r2SCAN gives the (11-20) surface of Ti3HfCN3 [R3m] (4.6 Å film) (remark: doubtful: it includes the strain energy of another functional's geometry) a surface formation energy of 3.25 J/m2.

MACE-MPA-0 (machine-learned potential) gives ScNbSi2(010) [Pmc21] (film 15.6 angstroms in thickness) a surface formation energy of 1.89 J/m2.

PET-MAD-S 1.6 (machine-learned potential) gives NaMoSO(11-20) [R3m] (film 7.6 angstroms in thickness) (remark: doubtful: the cells may differ in a second way, such as a distortion that only some of them made, so their differences needn't come from the stated change) a surface formation energy of 0.13 J/m2.

PBE gives W2MoSi6(010) [Immm] (film 7.9 angstroms in thickness) a surface formation energy of 2.38 J/m2.

LAK predicts that the (110) surface of zinc-blende GaN [F-43m] (4.8 Å film) (remark: doubtful: it includes the strain energy of another functional's geometry) has a surface formation energy of 2.01 J/m2.

r2SCAN gives In(001) [Im-3m] (film 5.7 angstroms in thickness) (remark: doubtful: it includes the strain energy of another functional's geometry) a surface formation energy of 0.48 J/m2. As measured, In (I4/mmm) has a mean surface energy of 0.6 J/m².

PET-OMat-S (machine-learned potential) predicts that Cu2InAl3(110) [Fmm2] (film 8.8 angstroms in thickness) has a surface formation energy of 0.83 J/m2.

PBEsol gives Pt2GeSi(100) [Pmn21] (film 5.4 angstroms in thickness) a surface formation energy of 1.52 J/m2.

SevenNet-l3i5+D3(BJ) (machine-learned potential) predicts that the (110) surface of fluorite-type SrCl2 [Fm-3m] (22.0 Å film) has a surface formation energy of 0.39 J/m2.

PET-OMAD-S (machine-learned potential) predicts that Ru2PSb(010) [Pmn21] (film 12.9 angstroms in thickness) has a surface formation energy of 1.35 J/m2.

CHGNet 0.3.0 (machine-learned potential) gives L10 FePd(110) (film 5.7 angstroms in thickness) a surface formation energy of 1.00 J/m2.

PBEsol+D3 predicts that In2AlP2As(11-20) [P3m1] (film 4.2 angstroms in thickness) (remark: doubtful: it includes the strain energy of another functional's geometry) has a surface formation energy of 0.75 J/m2.

r2SCAN predicts that the (001) surface of PdNiSi2 [P21/m] (11.7 Å film) (remark: doubtful: it includes the strain energy of another functional's geometry) has a surface formation energy of 1.81 J/m2.

PBE predicts that Ni2GeSi(010) [Pmn21] (film 10.7 angstroms in thickness) has a surface formation energy of 1.63 J/m2.

LDA predicts that HfPtSi2(010) [Pmc21] (film 13.6 angstroms in thickness) (remark: doubtful: it includes the strain energy of another functional's geometry) has a surface formation energy of 2.75 J/m2.

r2SCAN predicts that ZrTiSi2(100) [Pmn21] (film 3.7 angstroms in thickness) (remark: doubtful: it includes the strain energy of another functional's geometry) has a surface formation energy of 1.96 J/m2.